First-principles data

surface species SiCl2N(C(CH3)(NCH3))(CH3) on mixed-terminated (Ni/Si) NiSi(111); RPBE//rev-vdW-DF2 (remark: the same calculation in rev-vdW-DF2 missed its lab check); formation energy (against CH4(g), NH3(g), SiH4(g), HCl(g) and H2(g)): 3.31 eV
SiF3 adsorbed on Ir(211) precovered with 16.4 Si per nm², 1.09 nm² cell; rev-vdW-DF2 (remark: the surface itself rearranges; the layer rearranges into a lower form than its reference; the layer is metastable); shortest bond from adsorbate Si to surface Si: 2.34 Å; longest F-Si bond length within the adsorbate: 1.60 Å
gas-phase reaction Zn(N(CH3)2)(C2H5) → ZnH(N(CH3)2) + C2H4; r²SCAN-D4//PBE0-D3(BJ) (remark: not checked against measurements); reaction enthalpy at 298 K: 106.7 kJ/mol
TiSi(210) surface reaction CHNH2* → CHNH* + H* (Si-terminated slab, cell edges b < c < a); harmonic transition-state theory on r²SCAN+rVV10//rev-vdW-DF2 (remark: the same calculation in rev-vdW-DF2 missed its lab check on barriers); log10 of the forward rate constant in s⁻¹ (200 °C): 0.6; log10 of the forward rate constant in s⁻¹ (300 °C): 2.8; log10 of the forward rate constant in s⁻¹ (400 °C): 4.4; log10 of the backward rate constant in s⁻¹ (300 °C, per site at unit coverages): 4.7
acidic hydrolysis of Si(OSiH3)3-NHSiH3 (a SiON cluster model) at the Si-N bond by H3O⁺ in aqueous solution, explicit solvation by 3 further H2O, 1 mol dm⁻³ etchant, by an associative mechanism; PBE0-D3(BJ)/SMD//B3LYP-D4 (remark: this method missed its lab check; the change with temperature is unreliable; ωB97M-V's Si-N barriers are far below those from measured etch rates); log10 of the Eyring rate per bond in s⁻¹ (80 °C, 1 mol/L of etchant): 2.4; log10 of the Eyring rate per bond in s⁻¹ (160 °C, 1 mol/L of etchant): 2.5
acetic acid adsorbed on bare Ge(100), with buckled dimers (p(2×2)), coverage 0.78 per nm², intact; HSE06-D3//r²SCAN+rVV10 (remark: the same calculation in r2SCAN+rVV10 missed its lab check); adsorption energy (negative if bound): -0.94 eV
the reaction Ru(dmbd)(CO)3(g) + 3 HCHO(g) → Ru(s) + CH3CCH(g) + 3 C2H4(g) + 3 CO2(g), dmbd: 2,3-dimethylbutadiene; rev-vdW-DF2 (remark: this method missed its lab check, putting depositions too far uphill); electronic reaction energy: -0.37 eV; reaction free energy with each gas at 1 bar (200 °C): -2.35 eV; reaction free energy with each gas at 1 bar (300 °C): -2.76 eV; reaction free energy with each gas at 1 bar (400 °C): -3.15 eV
m-zirconia, Li at the Zr position (Li_Zr), at the chemical-potential limit giving the lowest formation energy, Δμ(Li) = -2.71 eV, Δμ(Zr) = -9.04 eV (elemental references); r²SCAN with HSE06 band edges (remark: not checked against measurements); formation energy with Fermi level at valence band top (charge +1): 3.01 eV; formation energy with Fermi level at valence band top (charge 0): 4.39 eV; formation energy with Fermi level at valence band top (charge -1): 5.87 eV